Computed values

We ran transition-state theory on optB88-vdW//r2SCAN+rVV10 (no better than guessing on published processes) on the initial uptake of tricarbonyl(1,3-cyclohexadiene)ruthenium after the inhibitor bis(dimethylamino)dimethylsilane (100 Pa; a full layer wherever it stays) on bare Cu(111) versus methylated amorphous SiO2 (a model of SiOCH), with 2.8 Si-CH3 and 1.4 OH per nm² (precursor at 10 Pa) (remark: r2SCAN+rVV10 missed its lab check on sticking probabilities; first steps on ideal surfaces, not a film's selectivity; one patch of a glass that a learned potential made; the limits are for a further step that takes 1 s or no time; the slab may have a lower form; this approach missed its lab check on selectivity; uptake on SiOCH may be too high) and found that its lower limit of log10 of the uptake rate on Cu(111) over that on SiOCH (150 °C) is 16.6, its lower limit of log10 of the uptake rate on Cu(111) over that on SiOCH (250 °C) is 11.3, its lower limit of log10 of the uptake rate on Cu(111) over that on SiOCH (350 °C) is 7.6, its upper limit of log10 of the uptake rate on Cu(111) over that on SiOCH (150 °C) is 18.7, its upper limit of log10 of the uptake rate on Cu(111) over that on SiOCH (250 °C) is 16.2 and its upper limit of log10 of the uptake rate on Cu(111) over that on SiOCH (350 °C) is 14.4.